Calculated properties

| Compound | System | Functional | Remark | Result |
|---|---|---|---|---|
| N2H4(a) → NH2NH(a) + H(a) on Ru(0001) precovered with 2.0 trimethylenemethane/nm² | 1.02 nm² cell, tmm: trimethylenemethane | harmonic transition-state theory on RPBE//rev-vdW-DF2 | any barrier to entering the layer is left out | log10 of the reaction probability per collision from the gas (300 °C, if the layer doesn't block it) -7.9 |
| H transfer from the CH3CH(CH2)CH3 ligand of adsorbed Ru(CH3CH(CH2)CH3)Cl(CO)3 to the Al/Ru-terminated RuAl(110) surface, giving Ru(CH3C(CH2)CH3)Cl(CO)3* + H* | - | harmonic transition-state theory on optB88-vdW//rev-vdW-DF2 | the same calculation in rev-vdW-DF2 missed its lab check on barriers; a ligand is bound by another atom than usual | log10 of the forward rate constant in s⁻¹ (200 °C) 1.3; log10 of the forward rate constant in s⁻¹ (300 °C) 3.3; log10 of the forward rate constant in s⁻¹ (400 °C) 4.7; log10 of the backward rate constant in s⁻¹ (300 °C, per site at unit coverages) -2.2 |
| 4H-silicon carbide | H at an interstitial site next to an O atom occupying a C lattice site, at a hexagonal (h) C lattice site, total spin moment 0 μB in the +3 charge state and 1 μB in the +2 charge state | r2SCAN | one charge is never the lowest (negative U); the pair isn't bound at some charges; this method missed its lab check | transition level above valence band (+3/+2) 0.99 eV; transition level below conduction band (+3/+2) 1.62 eV |
| dissociation of adsorbed Ta(CH3O)5(NH3) to adsorbed Ta(CH3O)5 and NH3 on N-terminated ε-TaN(10-11) | - | rev-vdW-DF2 | - | Ta-N distance in the transition state (breaking bond) 3.08 Å; magnitude of the transition state's imaginary frequency (rigid slab) 95 cm-1; net Bader charge on the adsorbate in the transition state -0.60 e; zero-point correction to the forward barrier -0.07 eV |
| β-Si3N4(0001) with 6.0 NH2 and 6.0 NH per nm² | band of the twist of CH2 bonded to two C (mixed with the rock of CH3 bonded to C; bend of CH bonded to two C and Ru; one mode per cell) at the reacting site after the step N-H* + Ru(EtCp)(dmpd) → N-Ru(EtCp)* + Hdmpd (dmpd = 2,4-dimethylpentadienyl), 1.5 nm² cell | PBEsol | such values missed their lab check in r2SCAN+rVV10; the product may have lower forms | harmonic wavenumber 1227 cm-1 |
| clean (110)-oriented AlAs surface | neutral N atom on As's site, 1.36 nm² supercell | r²SCAN+rVV10 | - | Bader charge of the N atom (in the top atomic layer) -2.41 e; Bader charge of the N atom (in the second atomic layer) -2.50 e; Bader charge of the N atom (in the third atomic layer) -2.47 e; Bader charge of the N atom (in the fourth atomic layer) -2.47 e; Bader charge of the N atom (in the sixth atomic layer) -2.46 e |
| Si dangling-bond site (neighbours: two O, one Ge) near the SiO2-on-Ge(001) interface | 1.1 Å into the amorphous SiO2 from interface 2, total charge 0, reaction: Si• + HCl → Si-Cl + H | HSE06 | one path at one site in one model; the products have a lower arrangement; not checked against measurements | reverse barrier 0.19 eV; reaction energy (final less initial state) 0.08 eV |
| amorphous In-Ga mixed oxide with a molar In-to-Ga ratio of 2:1 | O atom (bonded to 2 In and 1 Ga; 3.56 Å from the defect) at interstitial H (charge -1; as H on metal; nearest metals In at 1.8 Å, In at 2.0 Å, In at 3.0 Å, In at 3.4 Å and Ga at 3.5 Å) | HSE06 on r²SCAN geometries | such values missed their lab check; a learned potential made the glass; usually not the lowest form at this charge; includes a lasting rearrangement of the glass | quadrupole coupling C_Q of ¹⁷O 5.29 MHz |